Simulation summary

ScInAl2N4 (P3m1) (-2.25% biaxial strain in the (11-20) plane, other dimensions held) was studied in PET-MAD-S 1.6 (machine-learned potential), where its energy relative to the unstrained structure equals 16.40 meV atom⁻¹ and its half-trace of the in-plane stress tensor (compression negative) equals -9.674 GPa.

Hf5C2N3 (R-3m) (-1.5% biaxial strain in the (0001) plane) was studied in SevenNet-l3i5 (machine-learned potential), where its energy relative to the unstrained structure equals 8.221 meV atom⁻¹ and its half-trace of the in-plane stress tensor (compression negative) equals -7.366 GPa.